With r²SCAN+rVV10, we obtain for a surface Hf atom (bonded to 6 O, and to 2 O of the adsorbate; 3.1 Å below the adsorbate-free surface's top heavy atom) beside reacted tBuCOOH (split into C5H9O2 (on Hf) and H (on O)) on amorphous HfO2 with a surface OH density of 6.7 nm⁻² (surface concentration Γ = 0.84 nm⁻²) (remark: one small patch, and a learned potential made the glass; other products may be lower) a length of the shortest hafnium–oxygen bond of 2.06 angstrom, a longest Hf-O bond distance of 2.35 angstrom, a shortest Hf(surface)–O(adsorbate) bond length of 2.26 angstrom and a longest Hf–O(ads) bond length of 2.41 angstrom.